We ran r²SCAN+SOC on a substitutional Ge impurity at the Ga site in Sn$_{6}$GaBa$_{2}$ (space group Fm$\bar{3}$m) (1 of 4 replaced) and found that its substitution energy is 0.4 eV. We ran DFT (LDA) on the (11-20) surface of Mg3Ga (space group P-6m2) (6.4 Å film) and found that its work function is 3.7 eV. When the (110) surface of AgAlTe2 (space group Pmn21) (7.9 Å film) is calculated with r²SCAN+SOC, the ionization potential is 5.7 eV. We ran hybrid DFT (HSE06) on the neutral N vacancy in RuBa$_{2}$N$_{2}$ (space group I4/mmm) (pure-element reservoirs, 25-atom supercell) (remark: doubtful: it includes the strain energy of another functional's geometry) and found that its formation energy is 2.4 eV. We ran DFT (r2SCAN) on MoTi$_{4}$Zr$_{2}$N$_{7}$ (space group C2/m) and found that its density of states within about 0.4 eV of the Fermi level is 0.423 states/eV per atom. We ran HSE06+D3(BJ) on a substitutional P impurity at the S site (site 2 of 2) in GaIn$_{7}$Se$_{6}$S$_{2}$ (space group Pm) (1 of 4 replaced) and found that its theoretical widest gap near the Fermi level is 0.942 eV and its theoretical gap between filled and empty levels is 0.000 eV. When InZnCsP$_{2}$ (space group C2/m) is calculated with HISS, the theoretical band gap is 1.9 eV. When a (100)-oriented MnInF$_{3}$ surface (space group Ama2) (8.1 Å thick film) is calculated with DFT (PBEsol) (remark: not the ground state), the theoretical band gap is 1.9 eV.